First-principles data

Al$_{2}$Ge$_{2}$H$_{12}$N$_{2}$ in P2$_{1}$/c by vdW-DF3-opt1 (remark: doubtful: it includes the strain energy of another functional's geometry) => formation energy per atom -0.14 eV per atom